With LDA, we obtain for monoclinic Zr$_6$CN$_5$ (C2/m, No. 12) (+2% uniaxial strain along [010]) a N(E) within ~0.4 eV of E$_F$ of 0.293 states/eV per atom. With HISS, we obtain for Sr6LiMgIn4 intermetallic (C2/m) (-1.5% [100] uniaxial strain, lateral dimensions fixed) a N(E) within ~0.4 eV of E$_F$ of 0.587 states/eV per atom. With BLYP, we obtain for tetragonal VLaSrO$_4$ (I4mm, No. 107) a N(E) within ~0.4 eV of E$_F$ of 0.292 states/eV per atom, a spin polarisation of the electronic states near the Fermi level of 83.15 % and a largest atomic spin magnetic moment of 1.645 μ_B. Calculations on monoclinic BiPt$_{16}$P (C2/m, No. 12) with HSE06 yield a N(E) within ~0.4 eV of E$_F$ of 0.642 states/eV per atom. Calculations on FeCo6Ga3 (P21/m) (+3% uniaxial strain along [100]) with PBEsol yield a N(E) within ~0.4 eV of E$_F$ of 0.849 states/eV per atom, a spin polarisation of the electronic states near the Fermi level of -42.24 %, a largest atomic spin magnetic moment of 2.756 μ_B, an energy relative to the unstrained structure of 6.014 meV per atom and a longitudinal stress in uniaxial tension (+) or compression (−) of 5.481 GPa. With GFN1-xTB (tight binding), we obtain for trigonal ordered NbWS$_{3.5}$Se$_{0.5}$ (P3m1, No. 156) (+5.4% shear strain between [1-100] and [0001]) a N(E) within ~0.4 eV of E$_F$ of 0.549 states/eV per atom. Calculations on rhombohedral GeSi$_4$C$_2$ (R3m, No. 160) with HSE06 yield a N(E) within ~0.4 eV of E$_F$ of 0.130 states/eV per atom. With r2SCAN+SOC, we obtain for triclinic Zn$_2$AgMgSe$_4$ (P1, No. 1) a N(E) within ~0.4 eV of E$_F$ of 0.417 states/eV per atom. With LDA, we obtain for hexagonal FeMn$_3$Sc$_2$ (P6$_3$/mmc, No. 194) a N(E) within ~0.4 eV of E$_F$ of 1.161 states/eV per atom, a spin polarisation of the electronic states near the Fermi level of 1.82 % and a largest atomic spin magnetic moment of 0.727 μ_B. With r2SCAN, we obtain for monoclinic ordered AgAl$_{0.75}$Ga$_{0.25}$Te$_2$ (Cm, No. 8) a N(E) within ~0.4 eV of E$_F$ of 0.066 states/eV per atom. Calculations on monoclinic Sn$_6$Ni$_3$CoY (Cm, No. 8) (-3% biaxial strain in the (001) plane) with r2SCAN yield a N(E) within ~0.4 eV of E$_F$ of 0.518 states/eV per atom, an energy relative to the unstrained structure of 10.39 meV per atom and a mean in-plane normal stress in the tension-positive convention of -2.941 GPa. With HSE12+SOC, we obtain for La8P4Se2S (C2/m) (-2.4% uniaxial strain along [010]) a N(E) within ~0.4 eV of E$_F$ of 0.362 states/eV per atom.